Al0.67Sc0.33N (wurtzite), Y content 8.33% of cation sites, film orientation (0001), 0% biaxial strain, Al28Sc16Y4N48 simulation cell, one quasi-random structure by HSE06 on r²SCAN+rVV10 geometries (remark: this method missed its lab check) => calculated band gap (counting any defect levels) 4.33 eV
exchange reaction SnCl4(g) + Zn(C2H5)2(g) → Sn(C2H5)Cl3(g) + Zn(C2H5)Cl(g) by transition-state theory with Eckart tunneling on PBE0-D3(BJ)//ωB97X-D3(BJ) (remark: not checked against measurements) => log10 of the rate constant in cm³ molecule⁻¹ s⁻¹ (100 °C, high-pressure limit) -16.6, log10 of the rate constant in cm³ molecule⁻¹ s⁻¹ (200 °C, high-pressure limit) -16.3, log10 of the rate constant in cm³ molecule⁻¹ s⁻¹ (300 °C, high-pressure limit) -16.1, log10 of the rate constant in cm³ molecule⁻¹ s⁻¹ (400 °C, high-pressure limit) -16.0
TS2 structure on the Sn–O cleavage pathway of Sn(OH)3-OSn(OH)3 (a molecular model of SnO2) reacting with H2SO4 in water, 3 further explicit waters, etchant at 1 mol/L, its parts already together, a path on which the metal first binds the new group; at this point: H transfer by ωB97M-V/SMD//B3LYP-D4 => Sn-O Wiberg bond order (bond to the leaving group) 0.21, intrinsic atomic orbital charge on the central Sn 1.96 e, intrinsic atomic orbital charge on the leaving O -0.74 e
a-InZnO (In:Zn = 2:1), In atom (neighbours O at 2.12, 2.14, 2.16 and 2.20 Å; nearest metal Zn at 2.88 Å; 2.07 Å from the defect) with the most spin in its sphere at an O vacancy (charge +1; the missing O was bonded to 1 In and 2 Zn; nearest metals Zn at 1.8 Å, In at 2.1 Å, Zn at 2.5 Å, In at 3.5 Å and In at 3.5 Å) by LAK on r²SCAN geometries (remark: not checked against measurements; a learned potential made the glass; the isotropic part lacks core polarization; this form is never the stable one in HSE06) => isotropic ¹¹⁵In hyperfine coupling 2283 MHz, principal ¹¹⁵In hyperfine value (smallest in size) 2186 MHz, principal ¹¹⁵In hyperfine value (middle in size) 2190 MHz, principal ¹¹⁵In hyperfine value (largest in size) 2472 MHz
SiF4/chlorinated rutile-TiO2(110) (Cl_t 2.6 nm⁻², Cl_br 2.6 nm⁻²), molecular adsorption, coverage 0.87 nm⁻² by HSE06-D3//r²SCAN+rVV10 (remark: not checked against measurements; depends on the slab's thickness; at best metastable, as a reacted form is lower in r2SCAN+rVV10) => adsorption energy (negative if bound) -0.69 eV
ZnS (wurtzite), Mg content 8.33% of cation sites, fully relaxed, single Zn44Mg4S48 SQS by DFT-LDA (remark: not checked against measurements) => electromechanical coupling kt² 0.5 %
bare Cu(100), ordered monolayer of the alkyne C10H18 (R-C≡CH → RCC* + ½ H2, R = octyl) by rev-vdW-DF2 (remark: this kind of calculation missed its lab check) => packing density with the lowest energy per molecule (out of 3.94, 4.51 and 5.26) 3.94 molecules/nm²
Y,Ce-codoped polar orthorhombic (Pca2_1) ZrO2 with Y on 12.5% and Ce on 6.25% of the cation sites and compensating vacancies on 3.12% of the O sites, zero stress, one Zr26Y4Ce2O62 SQS supercell, coherent switching path through the t-phase by r²SCAN+rVV10 (remark: this method missed its lab check; the polar phase is strongly distorted; includes an atom's hop to another site; the path passes a structure below both polar states; real films switch at far lower fields) => intrinsic coercive field from the path's steepest slope (forward) 6.8 MV/cm, intrinsic coercive field from the path's steepest slope (backward) 8.6 MV/cm
dissociative electron attachment to gas-phase GeH3(SiH3) yielding GeH2(SiH3)⁻ + H by CCSD(T)//ωB97X-D3(BJ) (remark: not checked against measurements) => thermochemical threshold energy at 0 K 1.50 eV
wurtzite AlN with Lu on 33.3% of the cation sites, (0001) film at +2% biaxial strain, one quasi-random Al32Lu16N48 cell, uniform polarization reversal through the layered hexagonal structure by HSE06 on r²SCAN+rVV10 geometries (remark: not checked against measurements) => switching barrier 219.1 meV per formula unit
decomposition of chemisorbed OH into hydrogen and oxygen adatoms on Ru(10-15) pre-covered with 8.9 oxygen atoms per nm², simulation cell of 1.35 nm² in the surface plane by harmonic transition-state theory on optB88-vdW//rev-vdW-DF2 (remark: the same calculation in rev-vdW-DF2 missed its lab check on clean surfaces' barriers; the layer rearranges into a higher form than its reference, and a lower one may exist; the barrier may be too high, as the path starts above the reactants' lowest state; the search may have missed a lower arrangement of the layer) => log10 of the forward rate constant in s⁻¹ (200 °C) 0.6, log10 of the forward rate constant in s⁻¹ (300 °C) 2.7, log10 of the forward rate constant in s⁻¹ (400 °C) 4.3, log10 of the backward rate constant in s⁻¹ (300 °C, per site at unit coverages) 9.1
polar orthorhombic (Pca21) Hf0.5Zr0.5O2 with Zn on 3.12% of the cation sites and compensating vacancies on 1.56% of the O sites, (111) layer strained biaxially by 0%, random alloy modelled by a single Zr16Hf15ZnO63 SQS, no domain walls, long axis as 1 and polarization direction as 3, fluorite taken as the nonpolar reference by DFT (PBEsol) (remark: not checked against measurements) => piezoelectric constant e33 -1.34 C/m², piezoelectric constant e31 -1.52 C/m², piezoelectric constant e32 -1.60 C/m², piezoelectric constant e15 -0.22 C/m², piezoelectric constant e24 0.68 C/m²
nitrided SiO2/Si(001), O atom (bonded to 2 Si at 1.62 to 1.63 Å with an angle of 123°; 2.0 Å into the amorphous SiO2 from the interface) in a stack by PBEsol ΔSCF on HSE06 geometries (remark: atoms' shifts narrowly missed their lab check; one small model of the interface) => core-level O 1s binding-energy shift (relative to the mean line inside the amorphous SiO2) -0.21 eV, initial-state part of the O 1s shift (relative to the mean line inside the amorphous SiO2) -0.04 eV, final-state (screening) part of the O 1s shift (relative to the mean line inside the amorphous SiO2) -0.17 eV
wurtzite Al0.67Sc0.33N with Ca on 12.5% of the cation sites and compensating vacancies on 4.17% of the N sites, stress-free, one Al26Sc16Ca6N46 SQS, most favourable unconstrained ferroelectric reversal path identified in a cell of 48 f.u. by r²SCAN+rVV10 => volume per cation site (at the transition state) 23.58 Å³, c/a ratio (at the transition state) 1.296, calculated band gap (at the transition state) 1.66 eV
InGaZnO4 (P2/m), vacancy of Ga next to a vacancy of O, with its cations ordered, on the O site with 2 Ga + 2 Zn neighbours at a mean 1.99 Å, net spin 1 μB at charge 0 and 0 μB at charge -1 by DD-r²SCAN => transition level above valence band (0/-1) 1.78 eV, transition level below conduction band (0/-1) 2.30 eV
fluorinated α-Al2O3(0001), with 15.3 F per nm², reaction Al(HCOO)* + 2 F* → Al vacancy + AlF2(HCOO)(g) at a top Al atom (originally bonded to 3 O and 3 F), 1.37 nm² cell by r²SCAN+rVV10 (remark: not checked against measurements) => desorption energy of the etch product 3.88 eV
wurtzite AlN (P63mc), N on Al's site, net spin 0 μB at charge 0 and 1 μB at charge -1, in a metastable form at charge -1 by DD-r²SCAN (remark: a lower electronic state was found; such barriers missed their lab check, and real ones can be far lower) => classical capture barrier from the configuration-coordinate curves (electron capture at charge 0) 0.30 eV, Marcus capture barrier (electron capture at charge 0) 0.22 eV
atomic O on the H-terminated Ge(110) surface, with every outermost Ge atom capped by one H, at an adsorbate coverage of 0.74 per square nanometre by RPBE-D3//r²SCAN+rVV10 (remark: not checked against measurements; at best metastable, as a reacted form is lower in r2SCAN+rVV10; a bond of the surface opens) => adsorption energy (negative if bound) -4.59 eV, adsorption energy (against half a free O2 molecule) -1.70 eV
CH2OH on Mo(110) at an initial Cp coverage of 2.3 nm⁻², simulation cell of 1.75 nm² in the surface plane by optB88-vdW//rev-vdW-DF2 (remark: the same calculation in rev-vdW-DF2 missed its lab check on clean surfaces; the clean surface's cell may differ in width) => change in adsorption energy from the clean surface (positive if weaker) 0.12 eV
hydroxylated (111) surface of bixbyite-type In2O3 with a bridging OH coverage of 3.4 nm⁻², S atom (in C2H5S; bonded to C, and to In of the surface; accepting 2 H bonds from O) of reacted EtSH (split into C2H5S (on In) and H (on O)), surface concentration Γ = 0.56 nm⁻² by r²SCAN on r²SCAN+rVV10 geometries (remark: other products may be lower) => Bader charge of S (ground state) -0.55 e, Bader charge of S (with the core hole, counting its charge) -0.30 e, adsorbate's gain of Bader electrons with the core hole (which overstates the charge transfer) 0.35
gaseous Si(SiCl3)Cl, name: chloro(trichlorosilyl)silicon by ωB97M-V//ωB97X-D3(BJ) => Si 3p share of the extra electron's orbital in the relaxed anion 82 %, Cl 3p share of the extra electron's orbital in the relaxed anion 12 %, share of the extra electron's orbital in the relaxed anion that lies outside the free atoms' occupied shells 5 %, root-mean-square radius of the extra electron's orbital in the relaxed anion 1.9 Å
hydrogenated a-SiCN containing 39 atom % H (Si36N22C28H54 supercell), reaction Si-CH3 + H2 → Si-H + CH4 of one molecule with one Si-CH3 bond, attack on Si bonded to 3 N and 1 C, cleaving one 1.86 Å bond to C that carries 3 H and 1 Si, at 109°, 112° and 113° to that bond, site chosen for low TS energy by r²SCAN+rVV10 (remark: barely checked against measurements; the glass is a bond-switching model; other bonds change too; probably about 0.2 eV too low, to judge by coupled cluster on molecules) => transition-state energy (relative to the free gas and the empty glass) 2.57 eV, activation barrier (from the molecule's lowest state beside the bond) 2.66 eV
CdNa2Sn (P63/mmc), crystal structure from r2SCAN by HSE06 + Boltzmann transport with a constant mean free path (remark: the same calculation in r2SCAN missed its lab check; its Fermi surface is small, so slight doping could change this greatly; so anisotropic that a polycrystal's value can lie far from the mean) => ordinary weak-field Hall coefficient at 295 K (negative if electron-like) (field along a) -693 ×10⁻¹⁰ m³/C, ordinary weak-field Hall coefficient at 295 K (negative if electron-like) (field along c) 528 ×10⁻¹⁰ m³/C, ordinary weak-field Hall coefficient at 295 K (negative if electron-like) (averaged over directions) -286 ×10⁻¹⁰ m³/C
amorphous WO3 with 4.1 OH per nm² (a model of tungsten's native oxide), HfCl4 adsorbed on a full inhibitor layer of (dimethylamino)trimethylsilane (bound by SiMe3(NMe2) + H* → SiC3H9* + C2H7N; 2.7 per nm²), 1.46 nm² cell by ωB97M-V//r²SCAN+rVV10 (remark: not checked against measurements; one patch of a glass that a learned potential made) => molecular adsorption energy (negative if bound) -0.48 eV